tetragonal Pb4SnS3Se2 (space group I4/mmm) by AM05 → formation energy -0.47 eV/atom
trigonal RbAgSiCl6 (space group P312) by PBEsol+D3(BJ) → formation energy -1.23 eV/atom
CdHg3MgSe5 (space group C222) by HSE06 hybrid DFT → formation energy -0.61 eV/atom
triclinic C12H16Cl2AgN4O8 (space group P-1) by r2SCAN meta-GGA (remark: doubtful: it includes the strain energy of another functional's geometry) → formation energy -0.13 eV/atom
tetragonal CeLi2Au3 (space group P4/mmm) by DFT (PBEsol) → formation energy -0.52 eV/atom
tetragonal Na2MgGeS4 (space group I-42m) by PET-MAD-S 1.6+D3(BJ) (machine-learned potential) → formation energy -1.23 eV/atom
AuAg2 (space group Immm) by PET-OMat-S (machine-learned potential) → formation energy -0.06 eV/atom
monoclinic ZnTaVO6 (space group Cm) by r2SCAN-L → formation energy -2.46 eV/atom
orthorhombic ordered YP0.2As0.8 (space group Immm) by MS-PBEl (remark: doubtful: it includes the strain energy of another functional's geometry) → formation energy -1.66 eV/atom
Ge2AlTaO6 (space group R-3), R-3 order with 0% unlike pairs by rev-vdW-DF2 → formation energy -2.22 eV/atom
monoclinic Zn2SnAs3 (space group Cc) by MACE-MPA-0 (machine-learned potential) → formation energy -0.15 eV/atom
rhombohedral Sb2S2Se (space group R3m) by DFT-LDA → formation energy -0.32 eV/atom
tetragonal Cr3Co4 (space group I4/mmm) by optPBE-vdW (remark: doubtful: it includes the strain energy of another functional's geometry) → formation energy 0.18 eV/atom
Zn3AsCl3 (space group Pm) by HSE06 hybrid DFT → formation energy -0.93 eV/atom
Ni5Ge (space group C2/m) by r2SCAN meta-GGA → formation energy -0.13 eV/atom
orthorhombic SeOH2 (space group Pca21) by DFT-LDA (remark: doubtful: it relaxed to a cell whose proportions differ from the given one's by over 8%) → formation energy -0.59 eV/atom